Computed values

Formula; Space group; Case; Method; γ_surf [J/m2]
ThIrGe3; I4mm; (110) facet; r²SCAN+rVV10; 1.31
AcInGe; Imma; (112) surface; r2SCAN; 0.68